## In₂Cs₃I₅ (C2/m, monoclinic)
BLYP results
hole conductivity effective mass (directional harmonic mean): 2.286 m_e

## Pb₃Zn₂Te₅ (I4̄m2, tetragonal)
r2SCAN results
hole conductivity effective mass (directional harmonic mean): 0.416 m_e

## SnAlNaTe₂Se₂ (C2, monoclinic)
AM05 results
remark: doubtful
hole conductivity effective mass (directional harmonic mean): 1.377 m_e

## Ag2LiAsTe2Se2 (C2)
EV93 results
hole conductivity effective mass (directional harmonic mean): 0.304 m_e

## OsTeSe (Pmn2₁, orthorhombic)
PBEsol results
hole conductivity effective mass (directional harmonic mean): 0.725 m_e
polycrystalline shear modulus in the Voigt-Reuss-Hill approximation: 86.78 GPa
Hill-averaged Young's modulus: 217.5 GPa
Hill-averaged Poisson ratio: 0.253
polycrystalline longitudinal sound velocity: 4.952 km/s

## Al2TeSBr2 (P-1)
r2SCAN+D4 results
hole conductivity effective mass (directional harmonic mean): 1.212 m_e

## CuNCO (Cmcm, orthorhombic)
LDA results
hole conductivity effective mass (directional harmonic mean): 0.986 m_e
polycrystalline shear modulus in the Voigt-Reuss-Hill approximation: 16.76 GPa
Hill-averaged Young's modulus: 43.72 GPa
maximum phonon frequency at Γ (simulation cell): 2154 1/cm
Hill-averaged Poisson ratio: 0.304

## NaGe₂H₃O₅ (P1, triclinic)
r2SCAN results
remark: doubtful
hole conductivity effective mass (directional harmonic mean): 2.409 m_e

## HgZn4S5 (I-4m2)
SCAN+rVV10 results
hole conductivity effective mass (directional harmonic mean): 0.389 m_e

## RhNaS₂ (P3̄m1, trigonal)
r2SCAN results
hole conductivity effective mass (directional harmonic mean): 1.351 m_e

## AlGa₂N₂P (Imm2, orthorhombic)
r2SCAN results
hole conductivity effective mass (directional harmonic mean): 0.444 m_e

## Ca₆S₅ (C2/m, monoclinic)
optB88-vdW results
remark: doubtful
hole conductivity effective mass (directional harmonic mean): 2.015 m_e

## Zn₂CsBO₃Cl₂ (R32, rhombohedral)
TASK results
hole conductivity effective mass (directional harmonic mean): 2.013 m_e

## Sn₃CeO₈ (Pm3̄m, cubic)
PBEsol results
hole conductivity effective mass (directional harmonic mean): 1.564 m_e
maximum phonon frequency at Γ (simulation cell): 641.2 1/cm

## ordered Cu₂ZrSe₁.₅S₁.₅ (Cm, monoclinic)
PBEsol results
remark: doubtful: the gap is so narrow that the bands may be inverted
hole conductivity effective mass (directional harmonic mean): 0.492 m_e

## Cs₆H₄IBr (C2/m, monoclinic)
r2SCAN+rVV10 results
remark: doubtful
hole conductivity effective mass (directional harmonic mean): 1.356 m_e

## ordered LiGaSe₁.₅Te₀.₅ (C2, monoclinic)
optB88-vdW results
hole conductivity effective mass (directional harmonic mean): 0.419 m_e

## PbB₂SeS₃ (C2, monoclinic)
LDA results
hole conductivity effective mass (directional harmonic mean): 0.443 m_e
energy of mixing ΔE_mix (reference states: PbB₂Se₄ and PbB₂S₄, both in space group I422): 3.063 meV per atom

## Y2ScAlO6 (R-3)
EV93 results
hole conductivity effective mass (directional harmonic mean): 1.039 m_e

## NaMgHgSb (F-43m)
r2SCAN+rVV10 results
hole conductivity effective mass (directional harmonic mean): 0.134 m_e

## ordered LaPtI₀.₅Br₀.₅ (C2/m, monoclinic)
r2SCAN+D3(BJ) results
remark: doubtful
hole conductivity effective mass (directional harmonic mean): 0.904 m_e

## WMoAgLaO₈ (I4̄, tetragonal)
r2SCAN results
remark: doubtful
hole conductivity effective mass (directional harmonic mean): 5.946 m_e

## TiAu₂Li₂S₄ (I4̄2m, tetragonal)
SG4 results
hole conductivity effective mass (directional harmonic mean): 0.576 m_e

## In₄TlBr₃I₂ (C2/m, monoclinic)
LDA results
hole conductivity effective mass (directional harmonic mean): 0.260 m_e
energy of mixing ΔE_mix (reference states: Tl₅Br₃I₂ and In₅Br₃I₂, both in space group C2/m): 0.440 meV per atom